First-principles data

We ran r2SCAN on BaSrYTaO6 [P21] and found that its mean atomic volume is 14.6 Å^3/atom.
When IrOs2O6 [P42/mnm] is calculated with r2SCAN (remark: the magnetic order is undecided), the magnetic moment is 0.00 μB/atom.
We ran PBEsol+DMFT at 600 K on Hf2VO6 [P42/mnm] (double counting: following, bands: pbesol, kelvin: 600) and found that its share of the density of states projected onto magnetic ions at the poorer gap edge in dynamical mean-field theory (0 if there is no gap or a wide band sets it) is 81 %.
When monoclinic Nb12O29 is calculated with r2SCAN (remark: the magnetic order is undecided), the magnetic moment is 0.03 μB/atom.
When BaMgVF6 [P2/m] is calculated with r2SCAN+U, the crystallographic density Dx is 4.46 g/cm³ and the energy relative to competing phases is 69 meV per atom.
When CaGaSb2 [Cm] is calculated with r2SCAN, the crystallographic density Dx is 4.96 g/cm³, the energy relative to competing phases is 57 meV per atom, the E_coh per atom is 3.12 eV/atom and the density of states at the Fermi level is 0.08 per eV per atom.
We ran G₀W₀@HSE06 with spin-orbit coupling on Ba2SrPb2Sn4 [C2/m] and found that its signed inversion gap at the G0W0 level (negative when bands are inverted) is -1.65 eV, its G0W0 class margin is 0.91 eV and its lasting inversion energy E_inv at the G_0W_0 level is -0.91 eV.
When In4WO5 [I-4] is calculated with r2SCAN, the crystallographic density Dx is 6.09 g/cm³, the energy relative to competing phases is 132 meV per atom and the E_coh per atom is 4.61 eV/atom.
When BaSnBi [P-6m2] (treated as non-magnetic) is calculated with r2SCAN, the theoretical E_gap is 0.00 eV.
When Ca3MnAsF5 [R-3m] is calculated with r2SCAN+U, the magnetic moment is 0.00 μB/atom.
We ran r2SCAN on Mn4Pt2Si [Pmmm] and found that its magnetic moment is 0.00 μB/atom.
When Tl2RaGeTe4 [P-421c] is calculated with HSE06, the theoretical E_gap is 0.86 eV.